Crystal, Symmetry, Theory, C_abs/V of a small sphere in water (400–700 nm) [μm²/μm³], C_abs/V of a small sphere in water (700–1350 nm) [μm²/μm³]
Cu4ZnAl3, Pmma, r²SCAN, 8.5, 4.3
Ca3Mg2Ag, Cmmm, r²SCAN, 39, 6.7
LaMgRh, Pnma, r²SCAN, 15, 5.5
SrNi5As3, Cmcm, r²SCAN, 25, 5.7
YZr2N3, P-3m1, r²SCAN, 52, 2.2
Y3Ir2Ga9, Immm, r²SCAN, 11, 3.2
Zr2Co3Zn, R-3m, r²SCAN, 13, 4.1
Sc4GeSiC, Cmcm, r²SCAN, 14, 4.2
CaPtIn4, Cmcm, r²SCAN, 15, 4.2
Au6ZnSb, P4/mmm, r²SCAN, 19, 2.9
Ni4RhPt, P4/mmm, r²SCAN, 12, 2.8
TiAg2, P4/nmm, r²SCAN, 17, 4.5
ScRhBi, F-43m, r²SCAN, 8.8, 12
Y6GaSi2, Immm, r²SCAN, 16, 4.9
ScMg2In, Amm2, r²SCAN, 16, 4.7
ScPt3In2, Cmmm, r²SCAN, 16, 5.0